Formula  Symmetry  Case  Functional  Remark  Result  lab value
Ti2TaVGe2Si6  C2  -3% uniaxial strain along [010]  PET-OMat-S (machine-learned potential)  -  energy relative to the unstrained cell 11.00 meV/atom; uniaxial stress, positive in tension -8.507 GPa  -
cubic NaK₂AsCl₆  Fm3̄m, cubic  P = 2 GPa  GW (G0W0 from PBE)  -  calculated smallest direct gap 5.132 eV  -
Mg3CdO4  Cm  -  LDA  -  hole mass (harmonic mean over directions) 2.241 m_e  -
GdRu2Ge2  I4/mmm  +1% biaxial strain in the (001) plane  PBEsol  -  lattice constant a 4.254 Å; lattice constant c 9.754 Å; density 9.494 g/cm³; mean distance to the nearest neighbour 2.585 Å; shortest distance from Gd to its first shell of neighbours 3.236 Å; longest distance from Gd to its first shell of neighbours 3.597 Å  unstrained GdRu2Ge2 (CeAl2Ga2 type, I4/mmm): a = 4.231, c = 9.895 Å
monoclinic Al₆NbTi  C2/m, monoclinic  -  LDA  -  volume 15 Å³/atom  -
monoclinic LuLaO₃  P2₁/m, monoclinic  -  MACE-MPA-0+D3(BJ) (machine-learned potential)  without LO-TO splitting  highest zone-center phonon 541 cm-1  -
Ga3PAs2  P3m1  P3m1 order with 33% unlike pairs  PBEsol  -  volume 22 Å³/atom  -
trigonal WMnPAs  P3m1, trigonal  -  WC  not the ground state  calculated band gap 0.0 eV  -
orthorhombic Zn₂Mg₂TeSe₃  Fmm2, orthorhombic  +0.75% equibiaxial strain in (001)  PBE  -  lattice constant a 8.498 Å; lattice constant b 8.538 Å; lattice constant c 11.89 Å; density 4.188 g/cm³; mean distance to the nearest neighbour 2.554 Å; shortest distance from Zn to its first shell of neighbours 2.505 Å  -
Sn₂HfSe₆  -  atomically thin sheet, biaxial strain ε_∥ = -0.75%  PBEsol  -  ionization potential 5.8 eV  -
rhombohedral ZnSiN₂  R3m, rhombohedral  lattice fixed to that of ZnGeN₂  PBE  without LO-TO splitting  highest zone-center phonon 909 cm-1  -
rhombohedral Zr₂SrBaO₆  R3m, rhombohedral  -  rSCAN  -  electron effective mass 0.53 m_e  -